Simulation summary

Formula & Case & Method & Remark & Reaction threshold energy from thermochemistry at 0 K [eV] \\
\hline
the gas-phase dissociative electron attachment e⁻ + EtCOOH → CH2C(O)OH + CH3⁻ & parent molecule: propionic acid & PBE0-D3(BJ)//ωB97X-D3(BJ) & not checked against measurements & 3.66 \\